| compound | system | method | remark | base-10 logarithm of the oxidized-Co-to-SiO2 uptake rate ratio at 150 °C | base-10 logarithm of the oxidized-Co-to-SiO2 uptake rate ratio at 250 °C | base-10 logarithm of the oxidized-Co-to-SiO2 uptake rate ratio at 350 °C |
|---|---|---|---|---|---|---|
| wurtzite CoO(0001) with 5.7 bridging OH per nm² (a model of cobalt's native oxide) versus amorphous SiO2 with 4.1 OH per nm² | initial uptake of tetrakis(ethylmethylamido)hafnium with no inhibitor, at 10 Pa precursor | transition-state theory on HSE06-D3(BJ)//r2SCAN+rVV10 (no better than guessing on published processes) | r2SCAN+rVV10 missed its lab check on sticking probabilities; first steps on ideal surfaces, not a film's selectivity; one patch of a glass that a learned potential made; the slab has a lower form; this approach missed its lab check on selectivity; uptake on SiO2 may be too high | 0.0 | 0.0 | 0.0 |